[DFT (r2SCAN)] Ga14ZnTiAs16 (R3m, #160): cell volume per atom = 22.9 Å³/atom